{"formula": "Ge(100) (2×1) surface with two H per dimer, one on each dimer atom", "case": "reaction Ge-H* + SiH3(NiPr2) → Ge-SiH3* + HNiPr2 (ligand exchange on a hydrogen-ended surface), 1.28 nm² cell", "xc": "HSE06-D3(BJ)//r2SCAN+rVV10", "remark": "not checked against measurements", "energy barrier from a local minimum to a saddle point, largest along the path [eV]": 0.52, "transition-state energy relative to the separated reactants [eV]": -0.08, "reverse barrier (largest rise from a minimum to a saddle) [eV]": 0.55}
{"formula": "(0001) surface of β-Si₃N₄ terminated by F (6.0 nm⁻²) and NH (6.0 nm⁻²)", "case": "etch step (*N)2(*NH)SiF + HF(g) + NH3(g) → (*N)(*NH)SiF2 + *NH + NH3(g) (HF breaking the Si-N back bond (to *N), with NH3 as the proton's relay), 1.50 nm² cell", "xc": "rev-vdW-DF2//r2SCAN+rVV10", "remark": "r2SCAN+rVV10 missed its lab check on barriers", "barrier height ΔE‡ above the adsorbed pre-reaction complex [eV]": 1.18, "transition-state energy relative to the separated reactants [eV]": 0.02}
{"formula": "noncrystalline SiO₂ surface with 4.1 OH per 100 Å²", "case": "etch step (*O)2SiCl2 + HCl(g) + H2O(g) → (*O)SiCl3 + *OH + H2O(g) (HCl breaking the Si-O back bond, with H2O as the proton's relay; once the site has reacted with 1 HCl), at the Si that starts bonded to O at 1.60, O at 1.61, Cl at 2.02 and Cl at 2.04 Å, whose 1.61 Å bond breaks, 1.45 nm² cell", "xc": "HSE06-D3(BJ)//r2SCAN+rVV10", "remark": "r2SCAN+rVV10 missed its lab check on barriers; a proton is already shared or passed in the adsorbed state; one patch of a glass that a learned potential made; one site of one small amorphous model; the surface is metastable, as it has a lower form", "barrier height ΔE‡ above the adsorbed pre-reaction complex [eV]": 1.02, "overall energy barrier (largest increase from any state to a subsequent one, including desorption) [eV]": 1.07}
{"formula": "(0001) surface of InN, hydrogen-terminated away from the reaction site", "case": "reaction H2(g) + Cl* → H* + HCl(g) (exchange with a surface group; the molecule's H atom bonds to the surface group's Cl atom, and the rest of the molecule stays on the surface) at a surface In atom, H on three top atoms in four, a neighbouring In bears H, 1.30 nm² cell", "xc": "RPBE//r2SCAN+rVV10", "remark": "not checked against measurements; no saddle was found", "ΔE‡ (from the adsorbed state) [eV]": 1.11}
{"formula": "a-HfO₂, surface OH number density = 6.7 per nm²", "case": "etch step *Hf + *OH + HF(g) → *Hf-F + H2O(g) (HF turning OH into H2O), 1.19 nm² cell", "xc": "RPBE//r2SCAN+rVV10", "remark": "not checked against measurements; one patch of a glass that a learned potential made; other bonds change too", "barrier height measured from the adsorbed state [eV]": 0.37}
{"formula": "hydroxylated β-Ga2O3(010), with 5.8 terminal OH and 5.8 bridging OH per nm²", "case": "reaction O-H* + GaI3 → O-GaI2* + HI (first ligand exchange), 1.37 nm² cell", "xc": "rev-vdW-DF2//r2SCAN+rVV10", "remark": "r2SCAN+rVV10 missed its lab check on barriers; a lower path may exist", "ΔE‡ (from the adsorbed state) [eV]": 1.51, "transition-state energy relative to the separated reactants [eV]": 0.17, "reverse reaction barrier relative to the adsorbed product state [eV]": 0.87, "overall energy barrier including desorption (largest rise from any state to a later one) [eV]": 1.51}
{"formula": "Si(111):H (one H per top-layer Si)", "case": "reaction Si-H* + Zr(NMe2)4 → Si-Zr(NMe2)3* + HNMe2 (ligand exchange on a hydrogen-ended surface), 1.15 nm² cell", "xc": "rev-vdW-DF2//r2SCAN+rVV10", "remark": "not checked against measurements; a lower path may exist", "intrinsic activation energy (adsorbed state to transition state) [eV]": 0.51, "transition-state energy relative to the separated reactants [eV]": -0.13, "reverse barrier height measured from the adsorbed product state [eV]": 0.43, "overall energy barrier including desorption (largest rise from any state to a subsequent one) [eV]": 0.51}
{"formula": "clean InP (110)", "case": "reaction Sb (adatom) + P (top layer) → Sb (top layer) + P (adatom) (an adatom's exchange into the top layer), 1.47 nm² cell", "xc": "rev-vdW-DF2//r2SCAN+rVV10", "remark": "not checked against measurements", "activation energy barrier (Ea) [eV]": 0.89, "activation energy of the reverse reaction starting from an intermediate [eV]": 0.43}
{"formula": "Si₀.₅Ge₀.₅(100) 2×1 with a single F bonded to each dimer atom", "case": "etch step (*Ge)2(*SiF)GeF + HF(g) → (*Ge)2GeF2 + *SiHF (HF breaking the Ge-Si dimer bond), 1.22 nm² cell", "xc": "HSE06-D3(BJ)//r2SCAN+rVV10", "remark": "r2SCAN+rVV10 missed its lab check on barriers; one random arrangement of the alloy", "barrier height measured from the adsorbed state [eV]": 1.72}
{"formula": "bare TiN(100) surface", "case": "reaction SiH2(NEt2)2 → SiH2(NEt2)* + NEt2* (dissociative adsorption), 1.16 nm² cell", "xc": "rev-vdW-DF2//r2SCAN+rVV10", "remark": "r2SCAN+rVV10 missed its lab check on barriers; crowded by its periodic images; its electronic state is in doubt", "ΔE‡ (from the adsorbed state) [eV]": 1.47, "transition-state energy relative to the separated reactants [eV]": -0.85, "barrier for the reverse reaction [eV]": 0.32, "overall energy barrier (largest rise from any state to a later one) [eV]": 1.47}
{"formula": "bare Ti(0001)", "case": "reaction Ti(NMe2)4 → Ti(NMe2)3* + NMe2* (dissociative adsorption), 1.19 nm² cell", "xc": "RPBE//r2SCAN+rVV10", "remark": "r2SCAN+rVV10 missed its lab check on barriers; a higher saddle may lie on the way; its electronic state is in doubt; r2SCAN+rVV10's magnetism here may be an artefact; the saddle covers only a later part of the step", "Ea (relative to the path's starting point) [eV]": -0.05, "transition-state energy relative to the separated reactants [eV]": 0.15, "overall energy barrier (largest rise from any state to a later one) [eV]": 0.20}